Task: estimate the optB88-vdW//r²SCAN+rVV10 result for TiCl4 adsorbed on a full inhibitor layer of aniline (bound by aniline → C6H6N* + ½ H2; 4.5 per nm²), less one molecule per cell, on bare TiN(100) (1.78 nm² cell) (remark: not checked against measurements).
Answer: molecular adsorption energy (negative if bound) -2.59 eV

Task: estimate the PBEsol result for the point defect Sb_{Ga} in GaN (defect charge of +2).
Answer: on-site force constant of Sb (softest direction) 28.8 eV/Å², on-site force constant of Sb (intermediate direction) 31.2 eV/Å² and on-site force constant of Sb (stiffest direction) 31.2 eV/Å²